{"compound": "SrBaGe3", "space_group": "No. 63", "method": "r2SCAN+D3(BJ)-ATM", "heat of formation [eV/atom]": -0.64}
{"compound": "In8SiGe3O4", "space_group": "C2", "method": "SevenNet-l3i5 (machine-learned potential)", "heat of formation [eV/atom]": -0.44}
{"compound": "Pt5NiGeSi2", "space_group": "Amm2", "method": "BEEF-vdW", "remark": "doubtful: it includes the strain energy of another functional's geometry", "heat of formation [eV/atom]": -0.46}
{"compound": "LaNi3PtGa6", "space_group": "Amm2", "method": "DFT (LDA)", "remark": "doubtful: it includes the strain energy of another functional's geometry", "heat of formation [eV/atom]": -0.59}
{"compound": "GaFe4W3", "space_group": "No. 47", "method": "PET-OMat-S (machine-learned potential)", "heat of formation [eV/atom]": 0.09}
{"compound": "PdNbSi", "space_group": "No. 189", "method": "DFT (LDA)", "remark": "doubtful: it includes the strain energy of another functional's geometry", "heat of formation [eV/atom]": -0.69}
{"compound": "MnKCl3", "space_group": "No. 11", "method": "MACE-MPA-0 (machine-learned potential)", "remark": "not the ground state", "heat of formation [eV/atom]": -1.58, "measured": "MnKCl3 (phase not stated): formation enthalpy = -223.4 kcal/mol (298 K, solution calorimetry)"}
{"compound": "CuAg9", "space_group": "No. 123", "method": "DFT (LDA)", "remark": "doubtful: it includes the strain energy of another functional's geometry", "heat of formation [eV/atom]": 0.04}
{"compound": "MoWS3Te", "space_group": "No. 8", "method": "DFT (LDA)", "remark": "doubtful: it includes the strain energy of another functional's geometry", "heat of formation [eV/atom]": -0.84}
{"compound": "HfKO3", "space_group": "No. 12", "method": "AM05", "remark": "doubtful: it includes the strain energy of another functional's geometry", "heat of formation [eV/atom]": -2.53}
{"compound": "LiNa3K8P4", "space_group": "No. 44", "method": "DFT-PBEsol", "heat of formation [eV/atom]": -0.29}
{"compound": "Ni2Fe2ZrHf7As4", "space_group": "No. 8", "method": "r2SCAN+rVV10", "heat of formation [eV/atom]": -0.74}
{"compound": "Ru3Ca2O10", "space_group": "No. 12", "method": "GAM", "remark": "doubtful: it includes the strain energy of another functional's geometry", "heat of formation [eV/atom]": -1.08}
{"compound": "ScKRbSbTe4", "space_group": "No. 10", "method": "DFT-PBEsol", "heat of formation [eV/atom]": -0.87}
{"compound": "IrTiO4", "space_group": "No. 109", "method": "DFT-r2SCAN", "heat of formation [eV/atom]": -2.06}
{"compound": "GeTiTe3", "space_group": "No. 148", "method": "rVV10", "heat of formation [eV/atom]": -0.34}
{"compound": "Ni2PtTe3Se2S", "space_group": "No. 1", "method": "SOGGA11", "remark": "doubtful: it includes the strain energy of another functional's geometry", "heat of formation [eV/atom]": -0.25}
{"compound": "AlZn3Ca", "space_group": "No. 107", "method": "SOGGA", "remark": "doubtful: it includes the strain energy of another functional's geometry", "heat of formation [eV/atom]": -0.17}
{"compound": "MoTi4C4", "space_group": "No. 87", "method": "r2SCAN+SOC", "remark": "doubtful: it includes the strain energy of another functional's geometry", "heat of formation [eV/atom]": -0.86}
{"compound": "Zr2S3", "space_group": "No. 148", "method": "DFT-PBEsol", "heat of formation [eV/atom]": -1.69}
{"compound": "Hg5Ag3Sc2Y2", "space_group": "No. 1", "method": "GAM", "remark": "doubtful: it includes the strain energy of another functional's geometry", "heat of formation [eV/atom]": 0.09}
{"compound": "CdCs2GeO4", "space_group": "No. 82", "method": "SCAN+rVV10", "remark": "doubtful: it includes the strain energy of another functional's geometry", "heat of formation [eV/atom]": -1.80}
{"compound": "InGeTe3", "space_group": "P-31m", "method": "HSE06+D3(BJ)", "heat of formation [eV/atom]": -0.24}
{"compound": "GaFeSc4", "space_group": "No. 15", "method": "DFT-HSE06", "remark": "doubtful: it includes the strain energy of another functional's geometry", "heat of formation [eV/atom]": -0.09}
{"compound": "Fe4Si5Ge3", "space_group": "No. 5", "method": "DFT-r2SCAN", "heat of formation [eV/atom]": 0.10}
{"compound": "Ga6Ca2SiGe", "space_group": "No. 38", "method": "DFT-PBEsol", "heat of formation [eV/atom]": -0.31}
{"compound": "Zr2TeSe", "space_group": "No. 26", "method": "optB86b-vdW", "heat of formation [eV/atom]": -1.08}
{"compound": "SnGe3", "space_group": "No. 44", "method": "PET-MAD-S 1.6 (machine-learned potential)", "heat of formation [eV/atom]": 0.07}
{"compound": "NbInO3", "space_group": "No. 148", "method": "rVV10", "heat of formation [eV/atom]": -2.28}
{"compound": "V2MoS6", "space_group": "C2/m", "system": "sheet, 1 layer", "method": "r2SCAN+D3(BJ)", "heat of formation [eV/atom]": -0.90}
{"compound": "CuAg", "space_group": "No. 123", "method": "DFT-PBEsol", "heat of formation [eV/atom]": 0.04}
{"compound": "Ta2Se5", "space_group": "No. 59", "method": "DFT (LDA)", "remark": "doubtful: it includes the strain energy of another functional's geometry", "heat of formation [eV/atom]": -0.30}